1. HCOOH/Ti(0001), clean surface, molecularly adsorbed at 0.84 per nm²: rev-vdW-DF2 (remark: the same calculation in r2SCAN+rVV10 missed its lab check; the program warned about an electronic state; at best metastable, as a reacted form is lower in r2SCAN+rVV10) adsorption energy (negative if bound) -3.01 eV
2. Hf1 O4 Zr1 (Pc), W-on-Hf substitution neighboring H at an interstitial site, total spin moment of 2 μB in the -1 charge state and 1 μB in the -2 charge state, with a metastable structure in the -1 charge state: HISS (remark: the host also self-traps holes; such values missed their lab check) vertical emission energy if radiative (hole capture at charge -2) 4.00 eV
3. Al1 Ti1 (P4/mmm), free-standing (111) slab, 3.01 nm thick,, hkl in the 4-atom cell basis, number of atomic layers = 13: r2SCAN meta-GGA (remark: magnetic here, unlike the bulk, perhaps spuriously; functionals differ widely on its moments) largest atomic magnetic moment 1.11 μB, lowest atomic magnetic moment (negative if opposed to the largest) -0.33 μB, net sum of the atomic magnetic moments (per 26-atom cell) 2.34 μB
4. C1 Ti1 (Fm-3m), N at an interstitial site, N_C plus the kicked-out C atom, p_NH₃ = p_H₂ = 1 bar, competing compounds not considered: PBEsol on rescaled r2SCAN geometries (remark: not checked against measurements; the lowest interstitial has a host atom off its site, which may take a high barrier to reach; in the undisturbed crystal it would dissolve less, bind to vacancies much more strongly and perhaps move faster) log10 of the solubility in N atoms per host atom (100 °C) -19.4, log10 of the solubility in N atoms per host atom (400 °C) -9.7, log10 of the solubility in N atoms per host atom (800 °C) -5.0
5. clean cobalt (0001) surface, ordered monolayer of the phosphonic acid C18H39O3P (R-PO(OH)2 → RPO3* + H2, R = octadecyl), Γ = 3.81 molecules nm⁻², 1/cell: rev-vdW-DF2 number of gauche bonds in the tails 0 per cell, mean number of bonds to the surface 3 per molecule, mean bond length from the molecule's O to the surface's Co 1.91 Å
6. OsAl (Pm-3m), free-standing 3.15 nm thick (100) film, 21 atomic layers, both faces Al-terminated, 300 K, current along [010]: r2SCAN meta-GGA (remark: not checked against measurements) ballistic conductance per width 45.4 G₀/nm, ballistic conductance per cross-sectional area 1.12 ×10¹⁵ S/m², ratio to the bulk's ballistic conductance per area 0.888, ratio to the bulk's conductivity (at the same constant relaxation time) 0.808
7. MFM capacitor at 0 V (ferroelectric: tetragonal P4mm PbZr₀.₅Ti₀.₅O₃ (001), both electrodes: Al (001)), 16 cation planes thick, ending in (Zr,Ti)O2 below and PbO above, ordered alloy, fcc Al strained to fit the film, abrupt single-domain model, polarized away from the top interface, at the interface that the polarization points away from: r2SCAN+rVV10 (remark: not checked against measurements) distance from the film's outermost cations to the electrode's first plane 2.73 Å, buckling of the electrode's first plane 0.85 Å, Bader charge of the nearer half of the electrode 4.68 e/nm², mean Bader charge of the film's outermost O -1.50 e, greatest height of the film's O beyond its outermost cations 0.73 Å
8. amorphous InGaZnO_x (In/Ga/Zn molar ratio 5/1/6), O atom (bonded to 2 In and 2 Zn; 3.84 Å from the defect) at an O vacancy (charge +2; the missing O was bonded to 2 In and 2 Zn; nearest metals Zn at 2.1 Å, In at 2.2 Å, In at 2.3 Å, Zn at 2.4 Å and Zn at 3.2 Å): r2SCAN meta-GGA (remark: not checked against measurements; a learned potential made the glass; without the cell's charged background, about 0.2 eV higher per unit of positive charge; with the core hole its sign may differ) initial-state O 1s binding-energy shift (relative to its element's mean in the defect-free film) -0.23 eV, initial-state O 1s binding-energy shift (relative to the same atom without the defect) 0.05 eV
9. wurtzite AlN (P63mc), Be on Al's site next to C on N's site, in its lowest form at each charge: DD-r2SCAN (remark: not checked against measurements) relaxation volume (charge -1, Fermi level at the valence band top) 0.8 Å³, relaxation volume (charge -1, Fermi level at the conduction band bottom) -6.2 Å³, slope of the formation energy with tensile biaxial strain in the (001) plane (charge -1, Fermi level at the valence band top) -139 meV/%, slope of the formation energy with tensile strain under uniaxial stress along [100] (charge -1, Fermi level at the valence band top) -49 meV/%
10. 6-layer WS₂ in AbA BcB AbA CaC AbA BcB stacking, stacking notation starts at the bottom, capitals mark anions: HSE06 on r2SCAN+rVV10 geometries (remark: not checked against measurements) valence band maximum relative to the vacuum above (at Γ) -5.553 eV, share of the valence band maximum on layer 1 from the bottom 6 %, share of the valence band maximum on layer 2 from the bottom 27 %, share of the valence band maximum on layer 3 from the bottom 31 %, share of the valence band maximum on layer 4 from the bottom 21 %, share of the valence band maximum on layer 5 from the bottom 12 %
11. amorphous InGaZnO_x (In/Ga/Zn molar ratio 3/2/1), O atom (bonded to 1 In, 1 Ga and 1 Zn at 1.91 to 2.22 Å), pristine, quenched model 6: HSE06 on r2SCAN geometries (remark: such values missed their lab check; a learned potential made the glass) quadrupole coupling C_Q of ¹⁷O 4.12 MHz
12. monoclinic HfO₂(-111), OH-terminated with 2.3 terminal and 2.3 bridging groups per nm², where Br substitutes for OH at 3.1 per nm², recoil ejection of Br from the surface, outward normal impulse on the bromine atom, bound to the surface via 2 hafnium neighbors and recessed 0.29 Å from the highest atom, recoil energy 6.028 eV, one trajectory in a 1.31 nm² cell at 0 K: r2SCAN molecular dynamics kinetic energy of the Br along the normal (at 131.8 fs) 1.49 eV